Simulation summary

1. low-density amorphous structure of InGaZnO4 at 5.53 grams per cubic centimetre, O atom (bonded to 2 Ga and 1 Zn; 3.79 Å from the defect) at interstitial H (charge +1; as a hydroxyl; nearest metals Zn at 2.5 Å, Ga at 2.5 Å, Zn at 2.5 Å, Ga at 2.7 Å and Zn at 3.0 Å): r2SCAN (remark: such values missed their lab check; a learned potential made the glass) quadrupole coupling C_Q of ¹⁷O 4.62 MHz, field-gradient asymmetry η 0.35
2. a-In–Ga–Zn–O with cation ratio In:Ga:Zn = 1:2:1, O atom (bonded to 1 In and 2 Ga; 3.64 Å from the defect) at interstitial H (charge -1; as a hydroxyl; nearest metals Ga at 2.4 Å, In at 2.5 Å, Ga at 2.8 Å, Ga at 2.9 Å and In at 3.0 Å): HSE06 on r2SCAN geometries (remark: such values missed their lab check; a learned potential made the glass; it may ionize in a larger cell; metals trap two of the electrons, and in HSE06 such forms are almost never as stable as charge +1; includes a lasting rearrangement of the glass) quadrupole coupling C_Q of ¹⁷O 5.04 MHz
3. amorphous In-Ga-Zn oxide (In:Ga:Zn = 3:1:1), O atom (bonded to 3 In at 2.06 to 2.08 Å), defect-free, quenched sample 4: r2SCAN with semicore states (remark: such values missed their lab check; a learned potential made the glass) quadrupole coupling C_Q of ¹⁷O 5.33 MHz
4. a-In–Ga–Zn–O with cation ratio In:Ga:Zn = 2:1:1, O atom (bonded to 2 In and 1 Zn; to 2 In, 1 Ga and 1 Zn without the defect; 2.89 Å from the defect) at interstitial H (charge -1; as H on metal; nearest metals Zn at 1.6 Å, In at 2.1 Å, Ga at 2.7 Å, Zn at 2.8 Å and In at 3.2 Å): HSE06 on r2SCAN geometries (remark: such values missed their lab check; a learned potential made the glass; usually not the lowest form at this charge) quadrupole coupling C_Q of ¹⁷O 2.72 MHz
5. a-In–Ga–Zn–O with cation ratio In:Ga:Zn = 1:4:1, O atom (bonded to 1 In and 2 Ga at 1.85 to 2.03 Å), melt-quench model no. 1, without defects: r2SCAN with semicore states (remark: such values missed their lab check; a learned potential made the glass) quadrupole coupling C_Q of ¹⁷O 5.34 MHz
6. a-In–Ga–Zn–O with cation ratio In:Ga:Zn = 2:1:2, O atom (bonded to 1 In, 1 Ga and 1 Zn; 3.66 Å from the defect) at an O vacancy (charge +2; the missing O was bonded to 2 In and 2 Zn; nearest metals In at 2.4 Å, Zn at 2.7 Å, In at 2.8 Å, Zn at 3.2 Å and In at 3.6 Å): LAK on r2SCAN geometries (remark: such values missed their lab check; a learned potential made the glass; includes a lasting rearrangement of the glass) quadrupole coupling C_Q of ¹⁷O 3.52 MHz
7. a-In–Ga–Zn–O with cation ratio In:Ga:Zn = 1:3:2, O atom (bonded to 2 Ga and 1 Zn at 1.84 to 1.96 Å), melt-quench model no. 4, without defects: LAK on r2SCAN geometries (remark: such values missed their lab check; a learned potential made the glass) quadrupole coupling C_Q of ¹⁷O 5.32 MHz
8. a-In–Ga–Zn–O with cation ratio In:Ga:Zn = 10:1:1, O atom (bonded to 3 In; 3.26 Å from the defect) at interstitial H (charge +1; as a hydroxyl; nearest metals Ga at 2.4 Å, In at 2.6 Å, In at 2.9 Å, In at 3.1 Å and In at 3.3 Å): HSE06 on r2SCAN geometries (remark: such values missed their lab check; a learned potential made the glass; includes a lasting rearrangement of the glass) quadrupole coupling C_Q of ¹⁷O 4.60 MHz
9. indium zinc oxide (amorphous, 1 In per 3 Zn), O atom (bonded to 4 Zn; 2.95 Å from the defect) at an O vacancy holding one H (charge +1; as H on metal; the missing O was bonded to 1 In and 3 Zn; nearest metals Zn at 1.9 Å, Zn at 2.0 Å, In at 2.3 Å, Zn at 2.4 Å and Zn at 3.1 Å): r2SCAN (remark: such values missed their lab check; a learned potential made the glass) quadrupole coupling C_Q of ¹⁷O -1.85 MHz, field-gradient asymmetry η 0.41
10. indium zinc oxide (amorphous, 1 In per 1 Zn), O atom (bonded to 2 In and 2 Zn; 2.63 Å from the defect) at an O vacancy (charge 0; the missing O was bonded to 4 In; nearest metals In at 1.9 Å, In at 2.1 Å, In at 2.2 Å, In at 2.4 Å and Zn at 3.5 Å): LAK on r2SCAN geometries (remark: such values missed their lab check; a learned potential made the glass; it may ionize in a larger cell) quadrupole coupling C_Q of ¹⁷O -2.57 MHz
11. a-In–Ga–Zn–O with cation ratio In:Ga:Zn = 3:1:2, O atom (bonded to 2 In and 2 Zn at 2.01 to 2.19 Å), melt-quench model no. 6, without defects: r2SCAN with semicore states (remark: such values missed their lab check; a learned potential made the glass) quadrupole coupling C_Q of ¹⁷O 2.39 MHz
12. a-In–Ga–Zn–O with cation ratio In:Ga:Zn = 4:1:1, O atom (bonded to 3 In; 2.73 Å from the defect) at an O vacancy holding two H (charge 0; as two H on metals; the missing O was bonded to 4 In; nearest metals In at 2.2 Å, In at 2.2 Å, In at 2.2 Å, In at 2.3 Å and In at 3.7 Å): LAK on r2SCAN geometries (remark: such values missed their lab check; a learned potential made the glass; includes a lasting rearrangement of the glass) quadrupole coupling C_Q of ¹⁷O 4.66 MHz
13. amorphous In-Ga-Zn oxide (In:Ga:Zn = 5:1:3), O atom (bonded to 2 In and 2 Zn; 2.88 Å from the defect) at an O vacancy (charge 0; the missing O was bonded to 3 In and 1 Zn; nearest metals In at 1.7 Å, In at 1.8 Å, In at 2.7 Å, Zn at 2.7 Å and In at 3.6 Å): HSE06 on r2SCAN geometries (remark: such values missed their lab check; a learned potential made the glass) quadrupole coupling C_Q of ¹⁷O 3.03 MHz
14. Ga2O3 with an amorphous structure, O atom (bonded to 3 Ga at 1.84 to 1.90 Å), melt-quench model no. 4, without defects: r2SCAN (remark: such values missed their lab check; a learned potential made the glass) quadrupole coupling C_Q of ¹⁷O 6.15 MHz, field-gradient asymmetry η 0.18
15. amorphous In2O3, O atom (bonded to 4 In at 2.18 to 2.26 Å), defect-free, quenched sample 1: r2SCAN (remark: such values missed their lab check; a learned potential made the glass; the sign means little, as η is near 1) quadrupole coupling C_Q of ¹⁷O 1.75 MHz, field-gradient asymmetry η 0.99
16. indium zinc oxide (amorphous, 1 In per 5 Zn), O atom (neighbours Zn at 1.97 Å (which has 4 O), Zn at 2.03 Å (5 O), In at 2.21 Å (6 O), In at 2.22 Å (6 O); 3.74 Å from the defect) at an O vacancy (charge +2; the missing O was bonded to 3 In; nearest metals In at 2.1 Å, In at 2.3 Å, In at 2.9 Å, Zn at 2.9 Å and Zn at 3.1 Å): r2SCAN (remark: such values missed their lab check; a learned potential made the glass; includes a lasting rearrangement of the glass) quadrupole coupling C_Q of ¹⁷O -2.68 MHz, field-gradient asymmetry η 0.40
17. a-In–Ga–Zn–O with cation ratio In:Ga:Zn = 5:1:6, O atom (bonded to 2 In, 1 Ga and 1 Zn; 2.89 Å from the defect) at an O vacancy holding two H (charge +2; as one H on metal and a hydroxyl; the missing O was bonded to 1 In, 1 Ga and 1 Zn; nearest metals Zn at 1.7 Å, Ga at 2.0 Å, In at 2.8 Å, Zn at 3.3 Å and Zn at 3.3 Å): LAK on r2SCAN geometries (remark: such values missed their lab check; a learned potential made the glass) quadrupole coupling C_Q of ¹⁷O 3.04 MHz
18. indium gallium oxide (amorphous, 3 In per 1 Ga), O atom (bonded to 3 In and 1 Ga; 3.79 Å from the defect) at an O vacancy holding one H (charge +1; as H on metal; the missing O was bonded to 3 In; nearest metals In at 2.0 Å, In at 2.1 Å, In at 2.2 Å, In at 3.7 Å and In at 3.7 Å): HSE06 on r2SCAN geometries (remark: such values missed their lab check; a learned potential made the glass) quadrupole coupling C_Q of ¹⁷O 2.61 MHz